MACE-MPA-0 (machine-learned potential) run on intermetallic AuCu(100) slab [Pmmn], thickness t = 4.2 Å finished: surface energy γ = 1.13 J m-2
DFT-PBEsol run on lutetium niobium oxide LuNbO₄ [P2/c], (001) face, thickness t = 10.4 Å finished: surface energy γ = 1.04 J m-2
r²SCAN+D3(BJ) run on θ-Al₂Cu(101) slab, thickness t = 9.4 Å (remark: doubtful: it includes the strain energy of another functional's geometry) finished: surface energy γ = 1.54 J m-2
DFT-PBEsol run on intermetallic TaRu₂Al(110) slab [P4/mmm], thickness t = 6.5 Å finished: surface energy γ = 2.71 J m-2
DFT-PBE run on ordered ZrSn₀.₅Si₀.₅O₄(100) slab [I-4m2], thickness t = 10.2 Å finished: surface energy γ = 0.56 J m-2
PET-OMat-S (machine-learned potential) run on cesium rubidium platinum chloride CsRbPtCl₆ [F-43m], (110) face, thickness t = 3.7 Å finished: surface energy γ = 0.10 J m-2
DFT-PBEsol run on ordered Cd₀.₅Zn₀.₅Se(11-20) slab [P3m1], thickness t = 8.2 Å finished: surface energy γ = 0.29 J m-2
DFT-PBEsol run on CuPt-ordered GaP₀.₅As₀.₅(11-20) slab [R3m], thickness t = 7.8 Å (remark: doubtful: it includes the strain energy of another functional's geometry) finished: surface energy γ = 0.74 J m-2
r²SCAN+rVV10 run on intermetallic PdRu₃(111) slab [Pm-3m], thickness t = 17.5 Å finished: surface energy γ = 2.60 J m-2
DFT-r2SCAN run on GaBP₂(11-20) slab [R3m], thickness t = 3.5 Å finished: surface energy γ = 0.55 J m-2
MEAM (force field) run on intermetallic MnFe₂Co(110) slab [P4mm], thickness t = 6.0 Å finished: surface energy γ = 2.05 J m-2
DFT-PBE run on WTa [Cmmm], (100) surface, 12.8 Å film (remark: doubtful: it includes the strain energy of another functional's geometry) finished: surface energy γ = 3.44 J m-2
DFT-PBE run on CuZnSe2 [R3m], (11-20) surface, 7.9 Å film finished: surface energy γ = 0.35 J m-2
DFT-PBE run on MnGe [P213], (001) surface, 9.5 Å film finished: surface energy γ = 1.30 J m-2
DFT-PBE run on titanium niobium nitride TiNbN₂ [P3m1], (11-20) face, thickness t = 9.6 Å finished: surface energy γ = 1.25 J m-2
r²SCAN+D3(BJ) run on β-Mg₂Si(110) slab, thickness t = 6.7 Å (remark: doubtful: it includes the strain energy of another functional's geometry) finished: surface energy γ = 1.12 J m-2
DFT-PBEsol run on Zr2Ga [I4/mcm], (101) surface, 10.5 Å film finished: surface energy γ = 1.88 J m-2
DFT-r2SCAN run on LiC6 [P6/mmm], (10-10) surface, 7.5 Å film finished: surface energy γ = 3.97 J m-2
DFT-PBE run on ordered Ge₀.₅Si₀.₅O₂(110) slab [I4₁md], thickness t = 4.3 Å (remark: doubtful: it includes the strain energy of another functional's geometry) finished: surface energy γ = 0.74 J m-2
PET-OMat-S (machine-learned potential) run on SnS2 [Fd-3m], (001) surface, 10.4 Å film finished: surface energy γ = 0.30 J m-2
DFT-PBEsol run on rock-salt InP(110) slab [Fm-3m], thickness t = 3.9 Å finished: surface energy γ = 0.61 J m-2 [experimental value: InP (F-43m): surface energy = 0.86 J/m² (single crystal, (110) face, indentation bend fracture)]
PET-OMat-S (machine-learned potential) run on GeSi₄C(010) slab [Imm2], thickness t = 7.3 Å finished: surface energy γ = 1.30 J m-2
DFT (LDA) run on BaCO₃(001) slab [Pnma], thickness t = 17.8 Å finished: surface energy γ = 0.65 J m-2
DFT-PBEsol run on titanium vanadium oxide TiVO₄ [Cmmm], (010) face, thickness t = 13.0 Å finished: surface energy γ = 0.40 J m-2
SevenNet-0 (machine-learned potential) run on tantalum silicide Ta₂Si [I4/mcm], (101) face, thickness t = 3.9 Å finished: surface energy γ = 2.34 J m-2
PBEsol+D3(BJ) run on ordered Cd₀.₄Zn₀.₆S(11-20) slab [R3m], thickness t = 3.9 Å finished: surface energy γ = 0.65 J m-2
SevenNet-0 (machine-learned potential) run on MoNi [P4/mmm], (101) surface, 8.6 Å film finished: surface energy γ = 2.14 J m-2
revPBE run on ordered Hf₀.₅Ti₀.₅S₂(010) slab [Pc], thickness t = 18.6 Å (remark: doubtful: it includes the strain energy of another functional's geometry) finished: surface energy γ = 0.64 J m-2
r²SCAN+rVV10 run on TaNbRu2 [P4/mmm], (110) surface, 10.7 Å film (remark: doubtful: it includes the strain energy of another functional's geometry) finished: surface energy γ = 2.83 J m-2
DFT-PBE run on yttrium indium nitride YInN₂ [I4₁/amd], (001) face, thickness t = 4.6 Å (remark: doubtful: it includes the strain energy of another functional's geometry) finished: surface energy γ = 0.81 J m-2
DFT-r2SCAN run on rock-salt BaTe(110) slab [Fm-3m], thickness t = 19.7 Å (remark: doubtful: it includes the strain energy of another functional's geometry) finished: surface energy γ = 0.57 J m-2
RPBE run on magnesium sulfide MgS [P6₃mc], (10-10) face, thickness t = 3.5 Å (remark: doubtful: it includes the strain energy of another functional's geometry) finished: surface energy γ = 0.40 J m-2